the gas-phase dissociation TMDSO → CH3SiH(O)CH3 + SiHMe2 (parent molecule: 1,1,3,3-tetramethyldisiloxane) was studied in r2SCAN-D4//ωB97X-D3(BJ) (remark: not checked against measurements), where its bond dissociation energy at 0 K equals 5.43 eV. The etch step (*O)SiF3 + PF5(g) → *OPF4 + SiF4(g) (PF5 breaking the last Si-O back bond; once the site has reacted with 2 HF) on low-cristobalite SiO2(101) carrying 4.9 single silanol (≡Si–OH) sites per nm² (in-plane cell area of 1.63 nm²) was studied in transition-state theory on r2SCAN+rVV10 (remark: this method missed its lab check on barriers), where its log10 of the rate of crossing the barrier in s⁻¹ (from the gas at 1 Torr, per free site, 25 °C) equals -23.7, its log10 of the rate of crossing the barrier in s⁻¹ (from the gas at 1 Torr, per free site, 250 °C) equals -14.5, its log10 of the rate of crossing the barrier in s⁻¹ (from the gas at 1 Torr, per free site, 600 °C) equals -9.3, its log10 of the rate constant of crossing the barrier in s⁻¹ (from the adsorbed state, 25 °C) equals -18.2, its log10 of the rate constant of crossing the barrier in s⁻¹ (from the adsorbed state, 250 °C) equals -6.7 and its log10 of the rate constant of crossing the barrier in s⁻¹ (from the adsorbed state, 600 °C) equals -0.6. the reaction SiI2N(CH3)2* → SiIN(CH3)2* + I* on Si-terminated tetragonal WSi2(112) was studied in optB88-vdW//rev-vdW-DF2 (remark: not checked against measurements), where its reaction energy (each species adsorbed separately) equals -0.28 eV. Within r2SCAN with semicore states, an O atom (bonded to 1 In, 1 Ga and 1 Zn at 1.83 to 2.02 Å) in amorphous InGaZnO4 (cooled at 3 K/ps) (defect-free, quenched sample 5) (remark: such values missed their lab check; a learned potential made the glass) is found to have a quadrupole coupling C_Q of ¹⁷O of 5.22 MHz. Within r2SCAN on r2SCAN+rVV10 geometries, a surface Ti atom (bonded to H and 7 Si, and to C and Al of the adsorbate; 0.1 Å above the adsorbate-free surface's top heavy atom) beside intact adsorbed AlMe2(OiPr) on pristine C54 TiSi2(001) (surface concentration Γ = 0.64 nm⁻²) (remark: the thin slab distorts; the surface is metastable, as it has a lower form; a bond of the surface opens) is found to have a Bader charge of Ti (ground state) of 1.26 e and a Bader charge of Ti (with the core hole, counting its charge) of 0.86 e. the gas-phase reaction SiMe3(hmds) → SiMe3 + hmds (hmds: bis(trimethylsilyl)amido) was studied in a collision-limit estimate on r2SCAN-D4//PBE0-D3(BJ) (remark: not checked against measurements), where its log10 of an upper bound on the high-pressure rate constant in s⁻¹ (200 °C) equals -24.0, its log10 of an upper bound on the high-pressure rate constant in s⁻¹ (300 °C) equals -16.0 and its log10 of an upper bound on the high-pressure rate constant in s⁻¹ (400 °C) equals -10.4. A C atom (bonded to H and 2 C; one of 4 alike) of intact adsorbed benzotriazole on Ru(0001) surface with a 1/4 ML p(2×2) oxygen adlayer in hcp hollow sites (surface concentration Γ = 0.99 nm⁻²) was studied in r2SCAN ΔSCF on r2SCAN+rVV10 geometries (remark: not checked against measurements), where its core-level C 1s binding-energy shift (relative to C bonded to H and 2 C in gaseous benzotriazole, 1.38 and 1.40 Å from its heavy neighbours, after adding the adsorbate-free surface's work function) equals -1.40 eV, its initial-state part of the C 1s shift (relative to C bonded to H and 2 C in gaseous benzotriazole, 1.38 and 1.40 Å from its heavy neighbours, after adding the adsorbate-free surface's work function) equals 1.20 eV and its final-state (screening) part of the C 1s shift (relative to C bonded to H and 2 C in gaseous benzotriazole, 1.38 and 1.40 Å from its heavy neighbours, after adding the adsorbate-free surface's work function) equals -2.60 eV. Interstitial Na at the triple Shockley stacking fault (5,3) on (0001) in SiC [P63mc] (4H polytype, Zhdanov numbers counted towards the Si face, charge +1) was studied in HSE06 on r2SCAN geometries (VASP) (remark: not checked against measurements; uncertain by about 0.01 eV from the potential step across the fault), where its segregation energy (on the lowest site in or beside the fault, negative if bound, from the side of the polar fault on which the guest's energy is lower) equals 0.193 eV.